* m-HfO2, (V_{O} + C_{O}) complex, charge -1, spin 1/2, on the O site with 4 Hf at a mean 2.20 Å and the O site with 3 Hf at a mean 2.08 Å, about C1 symmetry, nucleus: Hf with 6 O at 2.03 to 2.24 Å, with the most spin: HSE06 (remark: hardly checked against measurements for such a metal; the orbital term is left out, and may be large; the isotropic part lacks core polarization) ¹⁷⁷Hf Fermi contact hyperfine interaction 222 MHz, ¹⁷⁷Hf dipolar HFC A_dip (A∥ = A_iso + 2A_dip) 14.5 MHz